According to optB88-vdW, Ru substituting for Rh in Ca2LaRh (Cmcm) (1 in 6) has a density of states within about 0.4 eV of the Fermi energy of 0.757 states/eV per atom.